Simulation summary

crystal  symmetry  system  method  result  measured
Mg3OI4  Ima2  -  GGA-PBE  calculated VBM–CBM gap 3.19 eV  -
Lu₂Mg₂Co₁₅  P-3m1, no. 164  -  r²SCAN  maximum magnetic moment on an individual atom 2.03 Bohr magnetons; saturation magnetisation μ_0M_s 1.13 T; absolute spin polarisation at the Fermi level 61 %; energetic preference for ferromagnetism over the lowest-lying alternative ordering 45 meV per magnetic atom  -
PaNiGa  P-62m, no. 189  -  r²SCAN  volumetric mass density 11.50 g/cm³; E_compound − E_competing phases -35 meV atom⁻¹; cohesion energy 5.15 eV per atom; DOS(E_F) 0.82 per eV per atom  -
LiAuTe  P6₃mc, no. 186  non-spin-polarized  r²SCAN  volumetric mass density 8.21 g/cm³; cohesion energy 2.99 eV per atom; DOS(E_F) 0.01 per eV per atom  -
LiRu₂CuAs₂  P4mm, no. 99  non-spin-polarized  r2SCAN+rVV10  formation energy from the elements -0.34 eV per atom  -
RbFeF3  Pm-3m  -  r²SCAN  formation energy from the elements -2.67 eV per atom  -
AsTeCl  P6₃mc, no. 186  -  vdW-DF-cx  volumetric mass density 5.00 g/cm³  -
TiNiGa  P63/mmc  -  r²SCAN  calculated VBM–CBM gap 0.00 eV  -
AgAsSe₂  C2/c, no. 15  -  HSE  calculated VBM–CBM gap 0.62 eV  AgAsSe2 (rocksalt (B1), Fm-3m): band gap = 0.9 eV
CsTiI3  P63/mmc  -  r2SCANh  electronic band gap (r2SCANh hybrid meta-GGA) 1.93 eV; minimum direct gap minus fundamental gap from r2SCANh 0.01 eV  -
Sr₄MgCrO₄(CO₃)₂  C2, no. 5  -  r2SCAN+U+rVV10  maximum magnetic moment on an individual atom 2.87 Bohr magnetons; saturation magnetisation μ_0M_s 0.00 T; energetic preference for ferromagnetism over the lowest-lying alternative ordering -6 meV per magnetic atom  -
BiCdO₂Br  I4mm, no. 107  -  r2SCAN+rVV10  net magnetic moment μ 0.00 μB per atom  -
NaRuCl₆  R-3m, no. 166  -  r2SCAN+rVV10  net magnetic moment μ 0.00 μB per atom  -
Cs₄HgBiP  R3m, no. 160  -  GGA-PBE  net magnetic moment μ 0.00 μB per atom  -
Nb₄Pd₅Sn₅  I-4, no. 82  -  r²SCAN  cell volume per atom 21.3 Å³/atom  -
LiAl(SO4)2  C2  -  HSE  calculated VBM–CBM gap 7.76 eV  -